Simulation summary

crystal  symmetry  system  functional  volume [Å³/atom]
Si3 Sn5  P3m1, trigonal  -1.5% isotropic strain within the (0001) plane  MACE-MPA-0 (machine-learned potential)  29